1. (101)-oriented alpha-cristobalite SiO$_2$ with a silanol number of 4.9 OH/nm2 (all single silanols), reaction O-Ga(NMe2)2* + NH3 → O-Ga(NH2)(NMe2)* + HNMe2 (co-reactant's ligand exchange; following O-H* + Ga(NMe2)3 → O-Ga(NMe2)2* + HNMe2; the grafted Ga is bonded to one O and one OH of the surface), computational cell spanning 1.63 nm^2: rev-vdW-DF2//r2SCAN+rVV10 (remark: not checked against measurements; includes a rearrangement of the surface) reactant adsorption energy (negative if bound) -0.78 eV
2. F-terminated Si(100)-(2×1) (one F per dimer atom), etch step F2(g) → F (on a further Si) + F (on the site's own Sn and its neighbour Si), with the surface's Sn-Si parted (the first reaction of F2 near the Sn-Si back bond of (*Si)2(*SiF)SnF; Sn in place of the reacting Si atom), lateral cell size: 1.18 nm²: HSE06-D3(BJ)//r2SCAN+rVV10 (remark: not checked against measurements) reactant adsorption energy (negative if bound) 0.02 eV, energy change on forming the product from the separated reactants -6.48 eV